First-principles data

MACE-MPA-0 (machine-learned potential) run on CaRh2GeP in I4mm, neutral Ca vacancy, 25-atom cell, from the pure elements finished: formation enthalpy = 2.89 eV
HSE run on RuPtNi2Al2 in #99, neutral Al on the Ni site (Al_Ni) (13-fold site), 24-atom cell finished: electronic density of states near the Fermi level (within about 0.4 eV) = 0.546 states/eV per atom
PET-OMat-S (machine-learned potential) run on Rb4Li4SeSTe2 in I4mm finished: average volume per atom = 29.4 A^3/atom
AM05 run on Ga6AlP3As4 in #8, Cd-on-Ga substitution (Cd_Ga) (site 3 of 6), 1 in 18 (remark: doubtful: it includes the strain energy of another functional's geometry) finished: ΔE_sub = 1.30 eV